First-principles data

r2SCAN predicts that intermetallic CaZnGa2Al [I-4m2, #119] has a mean Bader charge (Ca) of 1.38 e, a mean Bader charge (Zn) of -0.19 e, a mean Bader charge (Ga) of -1.23 e and a mean Bader charge (Al) of 1.25 e.
r2SCAN gives Ti4Rh5In [P4/mmm] an elastic constant (C11) of 260 GPa, an elastic constant (C12) of 123 GPa, an elastic constant (C13) of 173 GPa, an elastic constant (C33) of 231 GPa, an elastic constant (C44) of 61.6 GPa and an elastic constant (C66) of 57.1 GPa.
r2SCAN predicts that the strontium aluminum germanide Sr2AlGe3 [Pnma, #62] has a states at the Fermi level per eV per atom of its element (Sr 4d) of 0.20, a states at the Fermi level per eV per atom of its element (Al 3p) of 0.030, a states at the Fermi level per eV per atom of its element (Ge 4s) of 0.003 and a states at the Fermi level per eV per atom of its element (Ge 4p) of 0.26.
r2SCAN predicts that MgHf3N4 [Pm-3m] has a permittivity at 633 nm (ε1) of -2.8 and a permittivity at 633 nm (ε2) of 3.1.
r2SCAN gives intermetallic V6Mn2Al [C2/m, #12] a net moment of 0.00 μB per atom.
r2SCAN gives Ti2TaB6 [P6/mmm] a states at the Fermi level of 0.22 per eV per atom.
r2SCAN predicts that intermetallic Sr2Au4InSn3 [P-4m2, #115] has an interband ε2 (3 eV) of 10 and an interband ε2 (5 eV) of 5.3.
r2SCAN+rVV10 predicts that C10H4N2S6 [P-1] has an electron mass (at 2° from c) of 3.7 m_e and an electron mass (at 6° from the normal to the bc plane) of 31 m_e.